DFT results

## Al/BP(001)
DFT-r2SCAN results
interface energy: 1.32 J/m²

## full-Heusler Co2FeAl(110) on rhombohedral BiFeO3(11-20)
r2SCAN+rVV10 with HSE06 band edges results
remark: this method failed a lab check: a barrier's change between two metals on one substrate
electron barrier: 1.15 eV
hole barrier: 2.23 eV